First-principles data

crystal & space group & case & functional & remark & result \\
\hline
Pt5ZnAs & P4/mmm & - & HSE06 & - & electronic DOS in a window of about ±0.4 eV centered on the Fermi energy 0.333 states/eV per atom \\
orthorhombic zirconium niobium carbide Zr3NbC4 & Cmmm & neutral point defect V_C (next to 1 Nb and 5 Zr), 32-atom supercell & HISS & - & electronic DOS in a window of about ±0.4 eV centered on the Fermi energy 0.174 states/eV per atom \\
tetragonal Ba-Rh-Al compound BaRhAl6 & P4/mmm & point defect Tl_Al (next to 5 Al), substituted fraction x = 1/24 & HSE06 & - & electronic DOS in a window of about ±0.4 eV centered on the Fermi energy 0.304 states/eV per atom \\
monoclinic Co-Pt-Mn compound Co2Pt3Mn4 & C2/m & - & PBEsol & doubtful & electronic DOS in a window of about ±0.4 eV centered on the Fermi energy 1.231 states/eV per atom \\
InTe & Fm-3m & Na substituting for In, 1 in 16 & r²SCAN & - & electronic DOS in a window of about ±0.4 eV centered on the Fermi energy 0.408 states/eV per atom \\
rhombohedral S9 Se1 Ta2 W3 & R3m & neutral point defect V_W (site 1 of 3), 45-atom supercell & r²SCAN+rVV10+SOC & - & electronic DOS in a window of about ±0.4 eV centered on the Fermi energy 0.355 states/eV per atom \\
Ni5Sn & R32 & neutral Sn-on-Ni antisite (next to 10 Ni and 2 Sn), 24-atom cell & PBEsol & - & electronic DOS in a window of about ±0.4 eV centered on the Fermi energy 1.230 states/eV per atom; largest atomic spin magnetic moment 0.000 Bohr magnetons \\
Pd2AgSn4 & C2/m & - & PBEsol & - & electronic DOS in a window of about ±0.4 eV centered on the Fermi energy 0.379 states/eV per atom \\